Calculated properties

PBEsol run on V4Ta5 (I4/mmm, tetragonal) finished: mean density of states in a window of roughly ±0.2 eV centred on EF = 1.470 states/eV per atom
PBEsol run on ZnPd2In (P4/mmm, tetragonal) finished: mean density of states in a window of roughly ±0.2 eV centred on EF = 0.414 states/eV per atom, mean Fermi velocity ⟨vF⟩ = 7.028 10⁵ m/s, shear modulus (VRH average) = 36.10 GPa, Young's modulus (Voigt–Reuss–Hill average) = 100.3 GPa, relative energy E_rel (reference: Fm-3m structure) = -5.04 meV atom⁻¹, Poisson's ratio from the Hill-averaged bulk and shear moduli = 0.390
PBEsol run on MgCuZn2Se4 (I-42m, tetragonal), +1% uniaxial deformation along [100] (remark: doubtful: the average over energy may be far from the value at the Fermi level itself, and can even change the other way) finished: mean density of states in a window of roughly ±0.2 eV centred on EF = 0.617 states/eV per atom
MS-B86bl run on Ba2Ga3Ge (Imm2) finished: mean density of states in a window of roughly ±0.2 eV centred on EF = 0.541 states/eV per atom
r2SCAN+rVV10 run on SnSi4C3Ge2 (Imm2), -1% biaxial strain in the (100) plane finished: mean density of states in a window of roughly ±0.2 eV centred on EF = 0.145 states/eV per atom, total energy per atom referenced to zero strain = 1.499 meV atom⁻¹, average of the two in-plane principal stresses (tension taken as positive) = -1.403 GPa
r²SCAN run on Co4PdPt3 (Cm) finished: mean density of states in a window of roughly ±0.2 eV centred on EF = 0.699 states/eV per atom, electron spin polarization in an energy window around EF = -65.78 %, highest spin moment of any atom = 2.138 μB
GW (G0W0 from PBE) run on CsCl-type CoGa, +1.2% uniaxial deformation along [001] finished: mean density of states in a window of roughly ±0.2 eV centred on EF = 0.680 states/eV per atom, mean Fermi velocity ⟨vF⟩ = 2.232 10⁵ m/s
PBEsol run on Ca2Co3Cd (R-3m, rhombohedral), 120° magnetically ordered state finished: mean density of states in a window of roughly ±0.2 eV centred on EF = 1.241 states/eV per atom, highest spin moment of any atom = 0.833 μB, energy referenced to the solution from a parallel initial spin alignment = 134.9 meV per Co atom
r²SCAN run on MgZnSiAl2 (I4mm) finished: mean density of states in a window of roughly ±0.2 eV centred on EF = 0.292 states/eV per atom
TM run on Ta4VMn5 (P4/mmm, tetragonal), (001) biaxial strain, ε∥ = +2%, ε⊥ = 0 finished: mean density of states in a window of roughly ±0.2 eV centred on EF = 0.298 states/eV per atom
OFR2 run on Ti7Mn2 (C2/m, monoclinic) finished: mean density of states in a window of roughly ±0.2 eV centred on EF = 0.970 states/eV per atom
HISS run on ThSi2-type yttrium disilicide finished: mean density of states in a window of roughly ±0.2 eV centred on EF = 0.261 states/eV per atom
vdW-DF2 run on TiCo7 (Fm-3m), -0.75% biaxial strain in the (001) plane finished: mean density of states in a window of roughly ±0.2 eV centred on EF = 1.361 states/eV per atom, electron spin polarization in an energy window around EF = -31.05 %, highest spin moment of any atom = 1.242 μB
EV93 run on Hf2Ge (I4/mcm, tetragonal), -1.6% equibiaxial strain in (110) finished: mean density of states in a window of roughly ±0.2 eV centred on EF = 0.381 states/eV per atom
GAM run on WRh3 (Pm-3m, cubic) finished: mean density of states in a window of roughly ±0.2 eV centred on EF = 0.752 states/eV per atom, mean Fermi velocity ⟨vF⟩ = 3.475 10⁵ m/s
PBEsol run on Al3Cu4 (I4/mmm, tetragonal), cell parameters taken from Ti3Cu4 finished: mean density of states in a window of roughly ±0.2 eV centred on EF = 0.190 states/eV per atom